First-principles data

RPA@r2SCAN run on RuPdSb [F-43m] finished: formation energy = -0.06 eV per atom
r2SCAN meta-GGA run on Co3NiAl4 [Im-3m] (remark: doubtful) finished: formation energy = -0.60 eV per atom
r2SCAN+SOC run on ScAlSi2 [P-3m1] finished: formation energy = -0.37 eV per atom
HSE06 hybrid DFT run on Nb3W2Mo2 [R-3m] finished: formation energy = -0.09 eV per atom
PET-OMat-S (machine-learned potential) run on SrSn2Te3 [P-3m1] finished: formation energy = -0.75 eV per atom
HSE06 hybrid DFT run on PbCd6S7 [R3m] finished: formation energy = -0.68 eV per atom
vdW-DF-C09 run on NiCoSi [P4/nmm] (remark: doubtful: it includes the strain energy of another functional's geometry) finished: formation energy = -0.38 eV per atom
SOGGA run on SnPtS4 [P2/m] (remark: doubtful: it includes the strain energy of another functional's geometry) finished: formation energy = -0.46 eV per atom
PET-OMat-S (machine-learned potential) run on TiPdSi2 [Pmmm] finished: formation energy = -0.51 eV per atom
rev-vdW-DF2 run on MoSn3S4Se4 [P3m1] finished: formation energy = -0.38 eV per atom
r2SCAN+D3(BJ) run on BiGaO3 [P4mm] finished: formation energy = -1.74 eV per atom
r2SCAN meta-GGA run on ScMnGe [P4/nmm] finished: formation energy = -0.68 eV per atom